First-principles data

N2O* → NO* + N* on Cp-precovered Mo(110) (2.3 Cp/nm²), slab area 1.75 × 10⁻¹⁴ cm² per cell / r2SCAN+rVV10//rev-vdW-DF2 (remark: the same calculation in rev-vdW-DF2 missed its lab check on clean surfaces' barriers; the clean surface's cell may differ in width; the clean surface's value is doubtful) / difference in gas-referenced transition-state energy between the covered and clean surfaces (covered − clean) -0.42 eV
the reaction Ti(N(CH3)2)2Cl2* → Ti(N(CH3)2)Cl2* + N(CH3)2* on Al-terminated γ-TiAl(110) precovered with 5.8 C2H5 per nm², 1.37 nm² cell / rev-vdW-DF2 (remark: this method missed its lab check on clean surfaces' barriers; the surface itself rearranges; the layer rearranges into a higher form than its reference, and a lower one may exist; may include a further rebuilding of the surface; only an estimate, as no saddle converged; it binds differently on the clean surface) / difference in gas-referenced transition-state energy between the covered and clean surfaces (covered − clean) 4.32 eV
Rh(acac)(CO)2_ad → Rh(CH3C(O)CHC(CH2)O)(CO)2_ad + H_ad on rhodium (211) bearing 5.6 preadsorbed Al per nm², 1.78 nm² cell, acac: acetylacetonate / RPBE//rev-vdW-DF2 (remark: the clean surface's value is doubtful; it binds differently on the clean surface) / difference in gas-referenced transition-state energy between the covered and clean surfaces (covered − clean) -0.72 eV
reaction Al(CH3CH(CH2)CH3)3* → Al(CH3CH(CH2)CH3)2* + CH3CH(CH2)CH3* on Al/Ni-terminated NiAl(110) precovered with 1.2 iPr-dad per nm², 1.64 nm² cell, iPr-dad: 1,4-diisopropyl-1,4-diazabutadiene / rev-vdW-DF2 (remark: this method missed its lab check on clean surfaces' barriers; it binds differently on the clean surface) / difference in gas-referenced transition-state energy between the covered and clean surfaces (covered − clean) 0.56 eV
reaction Ni(CH2CHCH2)2* → Ni(CH2CHCH2)(CH2CCH2)* + H* on Ni-terminated δ-Ni2Si(100) (axes b < a < c) precovered with 8.6 SiCl per nm², slab area 1.05 × 10⁻¹⁴ cm² per cell / RPBE//rev-vdW-DF2 (remark: the layer has a lower arrangement that the search missed; the surface itself rearranges; the layer rearranges into a higher form than its reference, and a lower one may exist; the barrier may be too low, as DFT didn't follow the whole path; the clean surface was searched harder than the layer; it binds differently on the clean surface) / difference in gas-referenced transition-state energy between the covered and clean surfaces (covered − clean) 6.66 eV
scission of Mo(CO)6* into Mo(CO)5* and CO* on Si-terminated MoSi2 (112) in its tetragonal form, precovered with 4.8 H atoms per nm², slab area 1.65 × 10⁻¹⁴ cm² per cell / rev-vdW-DF2 (remark: this method missed its lab check on clean surfaces' barriers; it binds differently on the clean surface) / difference in gas-referenced transition-state energy between the covered and clean surfaces (covered − clean) 0.05 eV
the reaction TiCpCl3* → Ti(cyclo[CCHCHCHCH])Cl3* + H* on Al-terminated Al3Ti(110) precovered with 7.1 CH3 per nm², 1.4 nm² cell / r2SCAN+rVV10//rev-vdW-DF2 (remark: the same calculation in rev-vdW-DF2 missed its lab check on clean surfaces' barriers; the layer has a lower arrangement that the search missed; the search may have missed a lower arrangement of the layer; the layer is metastable; it binds differently on the clean surface) / difference in gas-referenced transition-state energy between the covered and clean surfaces (covered − clean) 1.72 eV
reaction Al(CH3)2Cl* → Al(CH3)2* + Cl* on Al-terminated Al3Ta(110) precovered with 8.6 Cl per nm², slab area 1.4 × 10⁻¹⁴ cm² per cell / optB88-vdW//rev-vdW-DF2 (remark: the same calculation in rev-vdW-DF2 missed its lab check on clean surfaces' barriers; the layer has a lower arrangement that the search missed; the surface itself rearranges; the layer rearranges into a higher form than its reference, and a lower one may exist; may include a further rebuilding of the surface; the clean surface was searched harder than the layer; the clean surface's value is doubtful) / difference in gas-referenced transition-state energy between the covered and clean surfaces (covered − clean) 2.44 eV
reaction Ru(dmpd)2* → Ru(CH3C(CH)CHC(CH2)CH3)(dmpd)* + H* on Ru(10-15) precovered with 5.9 O per nm², 1.69 nm² cell, dmpd: 2,4-dimethylpentadienyl / r2SCAN+rVV10//rev-vdW-DF2 (remark: the same calculation in rev-vdW-DF2 missed its lab check on clean surfaces' barriers; the layer rearranges into a higher form than its reference, and a lower one may exist; the search may have missed a lower arrangement of the layer; it binds differently on the clean surface) / difference in gas-referenced transition-state energy between the covered and clean surfaces (covered − clean) 2.39 eV
Si3H8* dissociation into SiH3SiHSiH3* and H* on Si-terminated Mo3Si(110) with 7.4 preadsorbed Br atoms per nm², slab area 1.35 × 10⁻¹⁴ cm² per cell / optB88-vdW//rev-vdW-DF2 (remark: the same calculation in rev-vdW-DF2 missed its lab check on clean surfaces' barriers; the saddle has no imaginary mode on a rigid slab; it binds differently on the clean surface) / difference in gas-referenced transition-state energy between the covered and clean surfaces (covered − clean) 2.20 eV
HF* → F* + H* on IrAl(110) (Al/Ir-terminated) with 11.7 F/nm² preadsorbed, slab area 1.02 × 10⁻¹⁴ cm² per cell / RPBE//rev-vdW-DF2 (remark: the layer has a lower arrangement that the search missed; the surface itself rearranges; counts from the reactant's rearranged layer; the top may be too high, as its layer is in a higher form than the reactant's; may include a further rebuilding of the surface) / difference in gas-referenced transition-state energy between the covered and clean surfaces (covered − clean) 0.51 eV
Ir(CH2CHCH2)3(a) → Ir(CH2CHCH2)2(a) + CH2CHCH2(a) on Ir(211) precovered with 7.7 × 10¹⁴ CO/cm², slab area 1.82 × 10⁻¹⁴ cm² per cell / RPBE//rev-vdW-DF2 / difference in gas-referenced transition-state energy between the covered and clean surfaces (covered − clean) 4.90 eV